Computed values

Formula	Symmetry	System	Functional	Remark	Transverse orbital magnetoresistance Δρ/ρ (averaged over three axes, with field times mean free path at 100 T nm) [%]	Transverse orbital magnetoresistance Δρ/ρ (averaged over three axes, with field times mean free path at 1000 T nm) [%]	Longitudinal orbital magnetoresistance Δρ/ρ (averaged over three axes, with field times mean free path at 100 T nm) [%]	Longitudinal orbital magnetoresistance Δρ/ρ (averaged over three axes, with field times mean free path at 1000 T nm) [%]
B19 MoPt	-	r2SCAN-optimized geometry with lattice parameters b < a < c	r²SCAN + spin-orbit coupling + Boltzmann transport with a constant mean free path	not checked against measurements	0.71	26	0.21	5.4
alpha-zirconium	-	relaxed using the r2SCAN functional	LAK + Boltzmann transport with a constant mean free path	not checked against measurements	0.44	23	0.14	3.9
hexagonal lutetium telluride Lu₈Te	P6̄2m	relaxed using the r2SCAN functional	PBEsol + Boltzmann transport with a constant mean free path	not checked against measurements	1.5	48	0.62	17
ZrRhGa	P-62m	r2SCAN structure	PBEsol + Boltzmann transport with a constant mean free path	not checked against measurements	1.6	50	0.58	15
orthorhombic lutetium germanide Lu₃Ge₄	Cmcm	r²SCAN geometry, a < b < c setting	LAK + Boltzmann transport with a constant mean free path	not checked against measurements	1.9	42	0.79	12
L10 VRh	-	relaxed using the r2SCAN functional	LAK + Boltzmann transport with a constant mean free path	not checked against measurements; the lattice has imaginary phonons at 295 K in one or more functionals	0.35	10	0.15	4.4
Zr5AgSb3	P63/mcm	r2SCAN structure	LAK + Boltzmann transport with a constant mean free path	not checked against measurements	3.4	69	1.4	21
L21 Ni₂ZrIn	-	relaxed using the r2SCAN functional	HSE06 + Boltzmann transport with a constant mean free path	not checked against measurements	1.7	43	1.2	18
L10 PtZn	P4/mmm	r2SCAN structure	PBEsol + Boltzmann transport with a constant mean free path	not checked against measurements	0.36	17	0.077	1.7
tetragonal diplatinum silicide	-	relaxed using the r2SCAN functional	PBEsol + Boltzmann transport with a constant mean free path	not checked against measurements	0.83	22	0.28	10
tetragonal intermetallic La₂MgNi₂	P4/mbm	relaxed using the r2SCAN functional	HSE06 + Boltzmann transport with a constant mean free path	not checked against measurements	2.0	42	1.3	25
hexagonal intermetallic HfPtAl	P6̄2c	relaxed using the r2SCAN functional	HSE06 + Boltzmann transport with a constant mean free path	not checked against measurements	1.9	65	0.61	12
orthorhombic intermetallic TiCu₄	Pnma	r2SCAN-optimized geometry with lattice parameters b < a < c	LAK + Boltzmann transport with a constant mean free path	not checked against measurements	2.0	47	1.1	21
tetragonal intermetallic Y₂Au₂Sn	P4₂/mnm	relaxed using the r2SCAN functional	HSE06 + Boltzmann transport with a constant mean free path	not checked against measurements	3.7	73	1.2	13
Hf4NiP	P4/mcc	r2SCAN structure	r²SCAN + spin-orbit coupling + Boltzmann transport with a constant mean free path	not checked against measurements	3.9	100	1.4	29
hexagonal scandium copper germanide ScCuGe	P6̄2m	relaxed using the r2SCAN functional	PBEsol + Boltzmann transport with a constant mean free path	not checked against measurements	1.2	55	0.41	11
orthorhombic intermetallic TiNi₂Cu	Pmmn	r2SCAN-optimized geometry with lattice parameters a < c < b	PBEsol + Boltzmann transport with a constant mean free path	not checked against measurements	0.69	27	0.30	7.9
monoclinic bismuth copper sulfide Bi₇Cu₄S₁₂	C2/m	r²SCAN geometry, b < c < a setting	r²SCAN + spin-orbit coupling + Boltzmann transport with a constant mean free path	not checked against measurements	1.5	65	0.86	23
theta-tantalum nitride	-	relaxed using the r2SCAN functional	HSE06 + Boltzmann transport with a constant mean free path	not checked against measurements; its Fermi surface is small, so slight doping could change this greatly	2.0	160	0.036	0.70
hexagonal hafnium cobalt boride HfCo₃B₂	P6/mmm	relaxed using the r2SCAN functional	r²SCAN + Boltzmann transport with a constant mean free path	not checked against measurements; the lattice has imaginary phonons at 295 K in one or more functionals	2.1	42	1.2	19
orthorhombic scandium cobalt boride ScCoB₄	Pbam	at the r2SCAN equilibrium geometry, lattice constants ordered c < a < b	LAK + Boltzmann transport with a constant mean free path	not checked against measurements	1.2	40	0.54	16
tetragonal intermetallic Nb₃Be₂	P4/mbm	relaxed using the r2SCAN functional	r²SCAN + spin-orbit coupling + Boltzmann transport with a constant mean free path	not checked against measurements	2.9	50	0.52	8.1
orthorhombic yttrium iridium germanide YIrGe	Pnma	r2SCAN-optimized geometry with lattice parameters b < a < c	HSE06 + Boltzmann transport with a constant mean free path	not checked against measurements	0.88	41	0.35	13
L12 Ni3Ge	Pm-3m	r2SCAN structure	PBEsol + Boltzmann transport with a constant mean free path	not checked against measurements	0.85	35	0.12	2.3